Computed values

Task: estimate the RPBE ΔSCF on r2SCAN+rVV10 geometries result for a surface Co atom (bonded to 7 Si, and to O of the adsorbate; 0.6 Å below the adsorbate-free surface's top heavy atom) beside reacted H2O2 (split into OH (on Si) and OH (on Co and Si)) on adsorbate-free (111) surface of CoSi2 with Si/Co/Si as its top three atomic layers (coverage 0.91 per nm²) (remark: its lab check passed, but had no case like this; other products may be lower).
Answer: EB(Co 2p3/2) − EB(substrate Co 2p3/2) -0.31 eV